DFT results

LaRuSi$_3$ [I4mm] (r2SCAN-relaxed structure) was studied in HSE, where its resistivity–mean free path product for transport along a, constant-λ approximation equals 21.1 ×10⁻¹⁶ Ω m², its (ρ₀λ)_c, constant mean free path equals 12.7 ×10⁻¹⁶ Ω m² and its constant-mean-free-path ρλ (harmonic mean over the three principal axes) equals 17.3 ×10⁻¹⁶ Ω m². Within HSE06 on r²SCAN+rVV10 geometries, monoclinic (P21/c) Hf0.5Zr0.5O2 with Al on 12.5% of the cation sites, Ge on 6.25% of the cation sites and compensating vacancies on 3.12% of the O sites (stress-free, one quasi-random Hf13Zr13Al4Ge2O62 cell) (remark: not checked against measurements) is found to have a computed energy gap (counting any defect levels) of 5.04 eV.